DFT results

- Ba2CuO3 (Immm, no. 71), point defect Be_Cu, 1 in 5: r2SCAN cell length a 3.743 Å, lattice parameter b 4.336 Å, cell parameter along the c axis 12.71 Å, doped-site bond distance d_avg, averaged over the 4 nearest neighbours 1.958 Å, relative change in volume per atom 1.026 %
- K4H3F (I4/mmm, no. 139): r2SCAN cell length a 5.535 Å, cell parameter along the c axis 11.12 Å